DFT results

compound	space group	case	method	remark	result	lab value
Pb₅SnS₆ (lead tin sulfide)	P4/mmm	-	LDA	-	theoretical VBM–CBM gap 0.00 eV	-
MnB (manganese boride)	I4₁/amd	-	r²SCAN	-	total magnetic moment per atom 1.05 Bohr magnetons per atom	MnB (Pnma): saturation moment per atom 0.97 μB (0 K)
Ag2Au2SnGeO4	C2	1 + 1 superlattice	TASK	doubtful	effective mass of electrons 0.58 m0	-
LaNbVSi2C	P4/mmm	1 + 1 superlattice	MACE-MPA-0 (machine-learned potential)	-	second-order elastic constant C44 73.54 GPa; isotropic Poisson ratio (VRH) 0.267; longitudinal wave velocity of the polycrystalline aggregate 6.513 km s⁻¹; polycrystalline shear wave velocity 3.673 km s⁻¹; θD^el 475.7 K	-
Li2TiCrSe4	P2/m	-	LDA	-	near-Fermi-level density of states (DOS, window half-width ≈ 0.4 eV) 0.535 states/eV per atom; degree of spin polarisation around EF 36.01 %; maximum site-projected spin moment 3.036 Bohr magnetons	-
IrRhGe₂ (iridium rhodium germanide)	P2₁/c	2/2 superlattice	r²SCAN	-	E_f -0.45 eV atom⁻¹	-
Sr4CdInSi2	Pmm2	2 + 2 superlattice	LDA	-	near-Fermi-level density of states (DOS, window half-width ≈ 0.4 eV) 0.617 states/eV per atom	-
Pd-Ni-Cu compound Pd₄NiCu₃	P4/mmm	-	HSE06	-	near-Fermi-level density of states (DOS, window half-width ≈ 0.4 eV) 0.229 states/eV per atom; degree of spin polarisation around EF -23.05 %; maximum site-projected spin moment 1.469 Bohr magnetons	-
Ti-Ru-Bi compound Ti₂Ru₃Bi₂	R3m	-	r²SCAN	-	directionally averaged hole effective mass (harmonic mean) 0.495 m0	-
Rb2MnBr2Cl2	I4/mmm	1 + 1 superlattice	PBEsol	not the ground state	atomic volume 30.1 A^3/atom	-
BaSrMg2O8	C2	1 + 1 superlattice	MACE-MPA-0 (machine-learned potential)	-	atomic volume 13.4 A^3/atom	-
CuAuCs₂TeSe	C2/m	2/2 superlattice	PBEsol	-	atomic volume 39.2 A^3/atom	-
Pu2Ir3Rh3B4	P6/mmm	1 + 1 superlattice	HISS	doubtful: differences from other cells or methods may come from unequal k-meshes, smearings or other settings	total magnetic moment per atom 0.97 Bohr magnetons per atom	-
Ti-Ni-Pt compound Ti₄Ni₃Pt₃	Amm2	1/1 superlattice	MACE-MPA-0 (machine-learned potential)	-	E_f -0.65 eV atom⁻¹	-
KRbTiCl5	Pmmm	1 + 1 superlattice	HSE06	-	total magnetic moment per atom 0.12 Bohr magnetons per atom	-
TaVSi₄ (tantalum vanadium silicide)	P4/nmm	2/2 superlattice	PBEsol	-	near-Fermi-level density of states (DOS, window half-width ≈ 0.4 eV) 0.366 states/eV per atom	-
CsCl-type AlRh	-	-	PBEsol+DMFT	-	maximum long-time d-shell magnetic moment in the paramagnetic phase 0.030 Bohr magnetons; maximum instantaneous local moment of a d shell 1.119 Bohr magnetons; effective mass enhancement 1.070	-
BiU₂SbTe₂	P2₁/m	2/2 superlattice	AM05	-	near-Fermi-level density of states (DOS, window half-width ≈ 0.4 eV) 2.318 states/eV per atom; degree of spin polarisation around EF 86.01 %; maximum site-projected spin moment 2.419 Bohr magnetons	-
GaSe (gallium selenide)	-	sheet	LDA	-	EA 4.03 eV	-
Co2PtPdCuSi	Pmm2	1 + 1 superlattice	MACE-MPA-0 (machine-learned potential)	-	compression modulus 141 GPa	-
Nb-Ta-Ti-Mo compound Nb₃TaTiMo₂	R3̄m	2/2 superlattice	r2SCAN+D3(BJ)	-	atomic volume 16.8 A^3/atom	-
Cd₄Mg₂S₄TeSe	Cm	-	PET-OMat-S (machine-learned potential)	-	atomic volume 27.3 A^3/atom	-
wurtzite MgS	P6₃mc	-	r²SCAN	-	directionally averaged hole effective mass (harmonic mean) 0.753 m0; Hill-averaged shear modulus GH 20.92 GPa; Young's modulus (Voigt–Reuss–Hill average) 56.21 GPa; second-order elastic constant C11 90.55 GPa; second-order elastic constant C12 49.81 GPa; second-order elastic constant C13 42.65 GPa	-
Bi₂TaNbO₈ (bismuth tantalum niobium oxide)	P2	1/1 superlattice	LDA	doubtful: it includes the strain energy of another functional's geometry	E_f -2.50 eV atom⁻¹	-